## CaCsP (P4/nmm), P$_{i}^{0}$ center, supercell of 48 atoms
BEEF-vdW results
net spin magnetization integrated over the cell: 1 μB
highest spin moment of any atom: 0.172 μB

## Pt$_6$CuTa (P4/mmm)
r²SCAN results
N(E) within ~0.4 eV of E$_F$: 0.673 states/eV per atom

## ZrMg$_3$ (P4/mmm), v$_{Zr}^{0}$ center, 48-atom cell, Zr-rich growth conditions
GGA-PBEsol results
defect formation energy: 1.97 eV

## NaO (P63/mmc), neutral He interstitial, 32-atom cell
HSE results
calculated largest eigenvalue gap in the neighborhood of the Fermi level: 3.877 eV
calculated highest occupied to lowest unoccupied eigenvalue gap: 3.877 eV

## (110) Ni$_4$PtFeMn$_4$ surface (P4/m), d$_{slab}$ = 9.4 Å
GGA-PBEsol results
E$_{surf}$: 2.22 J m⁻²

## (100) Ni$_5$Ge surface (C2/m), d$_{slab}$ = 11.0 Å
HSE results
remark: doubtful: the run may have ended in a false, metastable or unconverged electronic or spin state
electron work function: 4.09 eV

## (110) NiMgN surface (P4/mmm), d$_{slab}$ = 11.0 Å
LDA results
remark: doubtful
highest spin moment of any atom: 0.240 μB

## YInO3 (Pnma)
GGA-PBEsol results
aggregate shear-wave velocity V$_S$: 2.981 km/s
Debye temperature from elastic wave velocities: 425.4 K

## (001) Cu$_2$V surface (I4/mmm), d$_{slab}$ = 11.3 Å
r2SCAN+D3(BJ)-ATM results
N(E) within ~0.2 eV of E$_F$: 1.030 states/eV per atom

## In$_2$Ni$_4$Sr (I4/mcm), Sn$_{In}$ center, 1 in every 8 substituted
HSEsol results
N(E) within ~0.4 eV of E$_F$: 0.538 states/eV per atom

## (110) AgNiPt$_2$ surface (P4/mmm), d$_{slab}$ = 5.8 Å
GGA-PBEsol results
mean distance to the closest neighbouring atom: 2.587 Å
slab thickness d between the centres of the outermost atoms: 4.158 Å
minimum interatomic distance: 2.500 Å

## TiZrSi$_2$O$_8$ (Cm), Nb$_{Ti}$ center, 1 in every 4 substituted
r²SCAN results
lattice parameter along the a axis: 12.02 Å
unit-cell edge length b: 3.648 Å
lattice parameter c: 6.899 Å
mean distance between the dopant and its 5 nearest neighbours: 1.992 Å
relative change in volume per atom: 0.995 %

## Pt3Cu4 (I4/mmm), (100) surface, 4.1 Å film
BEEF-vdW results
N(E) within ~0.2 eV of E$_F$: 0.828 states/eV per atom

## CrNb$_2$Ta$_2$C$_5$ (R-3m), Ti$_{Ta}$ center, 1 in every 8 substituted
r²SCAN results
lattice parameter along the a axis: 3.145 Å
lattice parameter c: 37.67 Å
mean distance between the dopant and its 6 nearest neighbours: 2.197 Å
relative change in volume per atom: -0.430 %

## delafossite CuScO$_2$ (R-3m), Gd$_{Sc}$ center, 1 in every 7 substituted
HSE results
net spin magnetization integrated over the cell: 7 μB
highest spin moment of any atom: 6.920 μB

## Ge3SSeTe (Cm), (010) surface, 7.9 Å film
r2SCAN+rVV10 results
remark: doubtful: it includes the strain energy of another functional's geometry
E$_{surf}$: 0.33 J m⁻²

## (100) CoScC$_2$ surface (P4/nmm), d$_{slab}$ = 11.6 Å
HISS results
N(E) within ~0.2 eV of E$_F$: 0.096 states/eV per atom

## AuSnInSe3 (Cmcm), Pb substituting for Sn, 1 in 6
HSE results
calculated largest eigenvalue gap in the neighborhood of the Fermi level: 0.886 eV
calculated highest occupied to lowest unoccupied eigenvalue gap: 0.886 eV

## Cu$_4$AgNi$_3$ (Pmm2), Cd$_{Ag}$ center, 1 in every 4 substituted
GGA-PBEsol results
remark: doubtful
net spin magnetization integrated over the cell: 0.001 μB

## TiTa$_2$HfSe$_8$, 2D form
GGA-PBEsol results
electron work function: 5.06 eV

## ZnTe (P6422), (11-20) surface, 11.4 Å film
mBEEF results
remark: doubtful: it includes the strain energy of another functional's geometry
E$_{surf}$: 0.31 J m⁻²
experiment: ZnTe (F-43m): surface energy 0.56 J/m² ((110) face, fracture energy, fracture experiments)

## ZnCd$_2$Mg$_2$S$_5$ (Cm)
HSE results
calculated largest eigenvalue gap in the neighborhood of the Fermi level: 3.062 eV
calculated highest occupied to lowest unoccupied eigenvalue gap: 3.062 eV

## Al$_2$Cu$_4$TiSc (Fddd), Sc$_{Al}^{0}$ center, relative to the pure elements, supercell of 32 atoms
HSE results
remark: doubtful: it includes the strain energy of another functional's geometry
defect formation energy: 1.81 eV

## HfTaNbC3 (P3m1), B substituting for C (site 5 of 6), 1 in 24
OFR2 results
N(E) within ~0.4 eV of E$_F$: 0.382 states/eV per atom